First-principles data

At the r²SCAN+U shifted to the HSE06 gap level, perovskite MnSnO3 in Pnma, No. 62 shows a computed onset above band gap of 0.62 eV, an onset of direct absorption at 10 per μm of 4.56 eV, a direct absorption at 589 nm of 0.00 per μm and an efficiency of an ideal solar cell 0.5 μm thick by direct absorption of 3.5 %.